| Compound | Case | Theory | Remark | Quadrupole coupling C_Q of ⁷¹Ga [MHz] |
|---|---|---|---|---|
| low-density amorphous InGaZnO₄ (4.75 g/cm³) | Ga atom (bonded to 4 O; 3.21 Å from the defect) at an O vacancy holding one H (charge +1; as H on metal; the missing O was bonded to 2 In and 1 Ga; nearest metals Ga at 1.7 Å, In at 2.0 Å, In at 2.4 Å, Ga at 3.3 Å and Zn at 3.8 Å) | HSE06 on r2SCAN geometries | such values missed their lab check; a learned potential made the glass | 12.5 |